DFT results

At the rev-vdW-DF2//r²SCAN+rVV10 level, the reaction Mo(NtBu)2(NMe2)2 → C12H29MoN4* + H* (by C-H scission; Mo(NtBu)2(NMe2)2 = bis(tert-butylimido)bis(dimethylamido)molybdenum) on bare Ru(0001) slab (slab cell with a surface area of 1.57 nm²) (remark: r2SCAN+rVV10 missed its lab check on barriers) shows a transition-state energy relative to the adsorbed state of 0.40 eV and a ΔE‡ relative to the separated reactants of -2.98 eV.

According to r²SCAN+rVV10, the reaction Si-O + HF → Si-F + H-O of one molecule with one Si-O bond in Al2SiO5 with an amorphous structure (at one 1.57 Å bond picked for a low transition state, with the attacked Si bonded to 4 O, and the leaving O to 1 Si and 1 Al at an angle of 121° to the bond, with the molecule beside it, before it reacts) (remark: a learned potential made the glass; other bonds change too) has a Si–O distance (attacked atom to leaving atom) of 1.61 Å, a Si–F_mol distance at the attacked Si of 2.77 Å, a separation between the incoming molecule's F and the transferred H of 1.00 Å and an internuclear distance r from the migrating H to the leaving-group O of 1.45 Å.